Calculated properties

Within a mean-field microkinetic model on rev-vdW-DF2 (worse than guessing on published processes), thermal ALD of TaN on N-terminated ε-TaN(10-11) from Ta(CH3)3Cl2, then NH3, then H2 (doses: 10 Pa for 2 s then 100 Pa for 10 s then 100 Pa for 10 s, with 5 s purges) (remark: this model missed its lab check; the model lacks some of a nitride's states, so a lack of growth may be false; growth from the precursor alone may be false; the model has no sink for the precursor's carbon, so any that stays limits growth; no growth of TaN; that may be false, as this functional puts deposition too far uphill) is found to have a net N gain per ALD cycle at a substrate temperature of 100 °C of 0.00 atoms/nm², a net Ta gain per ALD cycle at a substrate temperature of 100 °C of 0.00 atoms/nm², a net N gain per ALD cycle at a substrate temperature of 200 °C of 0.084 atoms/nm² and a net Ta gain per ALD cycle at a substrate temperature of 200 °C of 0.054 atoms/nm².